Calculated properties

Task: estimate the hybrid DFT (HSE06) result for MoTa2Ti6 (P-3) (remark: doubtful: it includes the strain energy of another functional's geometry).
Answer: energy of formation 0.03 eV/atom

Q: What does PET-MAD-S 1.6 (machine-learned potential) give for ordered PbS0.5Te0.5 (C2/m)?
A: The volume is 30.7 Å³/atom.

Task: estimate the DFT (r2SCAN) result for the point defect Ag_Hg in ordered Mg0.5Hg0.5Te (Pmn2_1) (1 in 8).
Answer: lattice constant a 4.601 Å, lattice constant b 9.168 Å, lattice constant c 6.513 Å, mean distance from the doped site to its 4 nearest neighbours 2.774 Å and change in volume per atom -0.767 %

Q: What does DFT-LDA give for the point defect N_S (site 2 of 2) in Pt3S2Se2Te2 (P3m1) (1 in 8)?
A: The density of states within about 0.4 eV of the Fermi level is 0.312 states/eV per atom.

Task: estimate the hybrid DFT (HSE06) result for the point defect Sb_Sn (3-fold site) in Sn4Zn2Sr3 (C2/m) (1 in 12).
Answer: density of states within about 0.4 eV of the Fermi level 0.219 states/eV per atom

Q: What does DFT-LDA give for the point defect Ge_As in Al2InP2As (P6_3mc) (1 in 8) (remark: doubtful: it includes the strain energy of another functional's geometry)?
A: The substitution energy is 1.06 eV.

Q: What does DFT (r2SCAN) give for a (100) slab of Ga2BN2P (Imm2) (9.6 Å film)?
A: The calculated smallest direct gap is 2.027 eV.

Q: What does HSE12s give for Cu5Si (P-62m)?
A: The density of states within about 0.2 eV of the Fermi level is 0.256 states/eV per atom.